We ran r2SCAN on AgMnZr2 (space group P4/mmm) and found that its Re εr at 633 nm wavelength is -8.1 and its ε″(633 nm) is 25.
We ran r2SCAN on Fe5Ti4Zr (space group P4/mmm) and found that its Re εr at 633 nm wavelength is 3.0 and its ε″(633 nm) is 19.
We ran r2SCAN on Y2MgAg4Al3 (space group P-4m2) and found that its Re εr at 633 nm wavelength is -7.8 and its ε″(633 nm) is 6.8.
When Au4Ca3Zn4 (space group Immm) is calculated with r2SCAN, the Re εr at 633 nm wavelength is -18 and the ε″(633 nm) is 14.
When Mo3Nb4W (space group P4/mmm) is calculated with r2SCAN, the Re εr at 633 nm wavelength is -3.8 and the ε″(633 nm) is 19.
When AuBa2Bi4Pd3 (space group P-4m2) is calculated with r²SCAN+rVV10, the Re εr at 633 nm wavelength is -1.9 and the ε″(633 nm) is 11.
We ran r2SCAN on PW (space group P-6m2) and found that its Re εr at 633 nm wavelength is 8.1 and its ε″(633 nm) is 18.
When CaRu4Si2 (space group Cmmm) is calculated with r2SCAN, the Re εr at 633 nm wavelength is 12 and the ε″(633 nm) is 35.
We ran r2SCAN on TbNiB4 (space group I4/mmm) and found that its Re εr at 633 nm wavelength is 0.95 and its ε″(633 nm) is 17.
When Pt6TiZn (space group P4/mmm) is calculated with r2SCAN, the Re εr at 633 nm wavelength is 11 and the ε″(633 nm) is 34.
We ran r2SCAN on AlBaGa (space group Cm) and found that its Re εr at 633 nm wavelength is 5.3 and its ε″(633 nm) is 16.
We ran r2SCAN on BaRuSn4 (space group I4/mcm) and found that its Re εr at 633 nm wavelength is 5.6 and its ε″(633 nm) is 9.9.